r²SCAN predicts that Ba3SSe2 (P-3m1, no. 164) has an energy of formation of -2.40 eV per atom.
PBEsol gives Mg2In2BrCl5 (I4/mmm, no. 139) an energy of formation of -1.41 eV per atom.
rev-vdW-DF2 predicts that TaMoRu3Ir3 (P-6m2, no. 187) has an energy of formation of -0.36 eV per atom.
AM05 predicts that Cs4Br3I (Cmmm, no. 65) has an energy of formation of -2.01 eV per atom.
AM05 gives Hg3S2Se (C2/c, no. 15) (remark: doubtful: it includes the strain energy of another functional's geometry) an energy of formation of -0.11 eV per atom.
BEEF-vdW gives WRu2Ir (P4/mmm, no. 123) an energy of formation of -0.17 eV per atom.
MS2 gives YCu2Ga3 (P6/mmm, no. 191) (remark: doubtful: it includes the strain energy of another functional's geometry) an energy of formation of -0.46 eV per atom.
WC predicts that SrAgAsO4 (Cmcm, no. 63) has an energy of formation of -1.65 eV per atom.
PBEsol gives Cs3BrI2 (P-3m1, no. 164) an energy of formation of -1.76 eV per atom.
TPSS gives PtAlPb (F-43m, no. 216) an energy of formation of -0.29 eV per atom.
PBEsol gives Ir2Ni2GeSi (P4mm) an energy of formation of -0.35 eV per atom.
PBEsol predicts that Rb4SSe (P4/mmm) has an energy of formation of -1.04 eV per atom.
r2SCAN+D3(BJ) gives Au2AsPS8 (C2, no. 5) an energy of formation of -0.13 eV per atom.
PBEsol predicts that SnGeSSe (R3m, no. 160) (remark: doubtful: it relaxed to a cell whose proportions differ from the given one's by over 8%) has an energy of formation of -0.35 eV per atom.
PBEsol gives SrCaNI (P-3m1, no. 164) an energy of formation of -1.30 eV per atom.
LDA predicts that YCu2GeSi (I4mm) (remark: doubtful: it includes the strain energy of another functional's geometry) has an energy of formation of -0.62 eV per atom.
vdW-DF2 predicts that Ta2CrMn3 (R-3m) has an energy of formation of -0.20 eV per atom.
r²SCAN gives LiCuIn2Te2Se2 (Fmm2, no. 42) an energy of formation of -0.67 eV per atom.
LDA predicts that Y2Ni4Ge2SbAs (Amm2, no. 38) (remark: doubtful: it includes the strain energy of another functional's geometry) has an energy of formation of -0.77 eV per atom.
LDA predicts that W2SnP (P4mm, no. 99) has an energy of formation of -0.02 eV per atom.
LDA gives Hf2TiCoV4Ge4 (Amm2) (remark: doubtful: it includes the strain energy of another functional's geometry) an energy of formation of -0.43 eV per atom.
MS-PBEl gives BaPt4Zn (F-43m, no. 216) an energy of formation of -0.36 eV per atom.
HSE06 gives Ti2Ni2GeSi (P4mm, no. 99) (remark: doubtful: it includes the strain energy of another functional's geometry) an energy of formation of -0.74 eV per atom.
r²SCAN gives CsTcF6 (Fm-3m, no. 225) an energy of formation of -2.45 eV per atom.